DFT results

ωB97X-D3(BJ) run on the transition state of the gas-phase ligand exchange Co(CH2CHCH2)(CO)3 + BCl3 → CoCl(CO)3 + BCl2CH2CHCH2, singlet path, step 1 of 2 finished: Co-C bond length (bond that breaks during the reaction) = 2.10 Å, Co-C Mayer bond order (bond broken by the reaction) = 1.16, B-Cl bond length (bond that breaks during the reaction) = 1.91 Å, B-Cl Mayer bond order (bond broken by the reaction) = 0.95, cobalt–chlorine distance for the bond that the reaction forms = 3.18 Å, MBO(Co–Cl) for the bond formed during the reaction = 0.17
ωB97X-D3(BJ) run on gaseous Co(CO)(NO)(py)⁺, doublet, cation of: carbonyl(nitrosyl)(pyridine)cobalt finished: Co–C distance (center to ligand) = 1.923 Å, distance from the Co centre to the nearest ligand N atom = 1.851 Å, longest center-to-ligand Co–N distance = 1.992 Å, smallest ∠(C–Co–N) = 102 degrees, largest ∠C–Co–N = 150 degrees, N–Co–N angle = 108 degrees
ωB97X-D3(BJ) run on exchange reaction Co(CH2CHCH2)(CO)3(g) + Al(CH3)3(g) → Co(CH3)(CO)3(g) + Al(CH2CHCH2)(CH3)2(g) finished: d(Co-C) for the reacting bond of reactant 1 = 1.99 Å, Mayer bond order (MBO) of the reactive Co–C bond in the first reactant = 1.93, Hirshfeld partial charge on the Co atom of the first reactant = -0.02 e, second reactant's reacting Al–C bond length = 1.96 Å, Mayer bond order of the reacting Al-C bond in the second reactant = 1.05, Al Hirshfeld charge (reactant 2) = 0.59 e